Calculated properties

CCN(ads) → CN(ads) + C(ads) on Al-terminated Al$_{3}$Ta(110) by rev-vdW-DF2 (remark: not checked against measurements) => ΔE of reaction with adsorbates at infinite separation 1.24 eV
hydroxylated alpha-Al$_{2}$O$_{3}$ (0001) surface with 15.3 bridging OH groups per square nanometre, reaction O-H* + GaMe3 → O-GaMe2* + CH4 (first ligand exchange), 1.37 nm² slab cell by ωB97M-V//r²SCAN+rVV10 (remark: r2SCAN+rVV10 missed its lab check on barriers) => activation energy from the adsorbed state 1.29 eV, transition-state energy relative to the separated reactants 0.10 eV, activation energy of the reverse reaction starting from the adsorbed products 1.40 eV, maximum uphill energy along the full pathway through desorption, from any state to any later one 1.29 eV